First-principles data

r2SCAN+rVV10 on rescaled rev-vdW-DF2 geometries predicts that a single Zn-for-Ni substitution 0.3 Å under the mixed Ni–Si termination of NiSi(111) (axes b < a < c, Zn relaxes off the site) (remark: the same calculation in rev-vdW-DF2 missed its lab check on pure metals) has an energy to replace one nickel atom with zinc, using solid zinc and ferromagnetic solid nickel as reservoirs of 0.96 eV and a ΔE_seg (this site minus the equivalent site at 4.0 Å depth) of -1.14 eV.